Simulation summary

With r2SCAN meta-GGA, we obtain for Sc4P3Te (space group P63/mmc) a DOS(EF) (with SOC) of 0.20 per eV per atom.
With r2SCAN meta-GGA, we obtain for RhPd9Pt2 (space group P4/mmm) a DOS(EF) (with SOC) of 1.46 per eV per atom.
With r2SCAN meta-GGA, we obtain for SrSn2 (space group R-3m) a DOS(EF) (with SOC) of 0.14 per eV per atom.
Calculations on Ba2Au2Bi3 (space group C2/m) with r2SCAN+rVV10 yield a DOS(EF) (with SOC) of 0.34 per eV per atom.
With r2SCAN meta-GGA, we obtain for Zr2Ta (space group Cm) a DOS(EF) (with SOC) of 1.27 per eV per atom and a binding energy per atom relative to free atoms (SOC included) of 6.10 eV atom⁻¹.
With r2SCAN meta-GGA, we obtain for Ba3Au3In8 (space group Immm) a DOS(EF) (with SOC) of 0.43 per eV per atom.
Calculations on MnPd4Au (space group C2/m) with r2SCAN meta-GGA yield a DOS(EF) (with SOC) of 0.43 per eV per atom.
With r2SCAN meta-GGA, we obtain for La4Al3Sn (space group Pmm2) a DOS(EF) (with SOC) of 0.64 per eV per atom.
Calculations on MgAu5Al (space group P4/mmm) with r2SCAN meta-GGA yield a DOS(EF) (with SOC) of 0.35 per eV per atom.
With r2SCAN meta-GGA, we obtain for Ce5ThN6 (space group C2/m) a DOS(EF) (with SOC) of 0.82 per eV per atom.
With r2SCAN meta-GGA, we obtain for Hf2CoB2 (space group Cmmm) a DOS(EF) (with SOC) of 0.36 per eV per atom and a binding energy per atom relative to free atoms (SOC included) of 6.56 eV atom⁻¹.
With r2SCAN+rVV10, we obtain for Ni5SbTe2 (space group I4/mmm) a DOS(EF) (with SOC) of 0.65 per eV per atom.
With r2SCAN meta-GGA, we obtain for Mg5GaSn4 (space group P4/mmm) a DOS(EF) (with SOC) of 0.40 per eV per atom.
With r2SCAN meta-GGA, we obtain for PtTi3Te6 (space group R-3) a DOS(EF) (with SOC) of 0.51 per eV per atom.
With r2SCAN meta-GGA, we obtain for Nb12WSn3 (space group Pmmm) a DOS(EF) (with SOC) of 0.83 per eV per atom.
Calculations on Pt3Bi2Te2 (space group C2/m) with r2SCAN meta-GGA yield a DOS(EF) (with SOC) of 0.54 per eV per atom.
With r2SCAN meta-GGA, we obtain for MnCu6Sn (space group Amm2) a DOS(EF) (with SOC) of 0.29 per eV per atom.
With r2SCAN meta-GGA, we obtain for Hf6CuAs2 (space group P-62m) a DOS(EF) (with SOC) of 0.67 per eV per atom.
With r2SCAN meta-GGA, we obtain for Y2Ir5B4 (space group Fmmm) a DOS(EF) (with SOC) of 0.29 per eV per atom and a binding energy per atom relative to free atoms (SOC included) of 6.71 eV atom⁻¹.
Calculations on MnRh3Ir12 (space group P4/mmm) with r2SCAN meta-GGA yield a DOS(EF) (with SOC) of 0.90 per eV per atom and a binding energy per atom relative to free atoms (SOC included) of 6.05 eV atom⁻¹.
Calculations on Sr2PtSn2 (space group C2/m) with r2SCAN meta-GGA yield a DOS(EF) (with SOC) of 0.45 per eV per atom.
Calculations on La8CoAu2 (space group C2/m) with r2SCAN meta-GGA yield a DOS(EF) (with SOC) of 0.98 per eV per atom.
With r2SCAN meta-GGA, we obtain for Y2Ir3Al9 (space group Cmcm) a DOS(EF) (with SOC) of 0.31 per eV per atom and a binding energy per atom relative to free atoms (SOC included) of 5.20 eV atom⁻¹.
With r2SCAN+rVV10, we obtain for Ba4GeSI2 (space group P2/m) a DOS(EF) (with SOC) of 0.06 per eV per atom.
Calculations on Ni12IrCu3 (space group P4/mmm) with r2SCAN meta-GGA yield a DOS(EF) (with SOC) of 0.82 per eV per atom and a binding energy per atom relative to free atoms (SOC included) of 4.52 eV atom⁻¹.
With r2SCAN+rVV10, we obtain for Ba2Pt4BiSb3 (space group P-4m2) a DOS(EF) (with SOC) of 0.49 per eV per atom.
With r2SCAN meta-GGA, we obtain for TaNbPd4 (space group Pmmm) a DOS(EF) (with SOC) of 0.59 per eV per atom.
With r2SCAN meta-GGA, we obtain for Ba2Pt3CuSi4 (space group P-4m2) a DOS(EF) (with SOC) of 0.55 per eV per atom.
Calculations on La2AuZn4Si3 (space group P-4m2) with r2SCAN meta-GGA yield a DOS(EF) (with SOC) of 0.23 per eV per atom.
With r2SCAN meta-GGA, we obtain for Sc4SnGe2 (space group I-42d) a DOS(EF) (with SOC) of 0.16 per eV per atom.
With r2SCAN meta-GGA, we obtain for NpSi (space group Cmcm) a DOS(EF) (with SOC) of 0.74 per eV per atom.
Calculations on Hf3Ti2Zn (space group Cmmm) with r2SCAN meta-GGA yield a DOS(EF) (with SOC) of 0.94 per eV per atom and a binding energy per atom relative to free atoms (SOC included) of 4.83 eV atom⁻¹.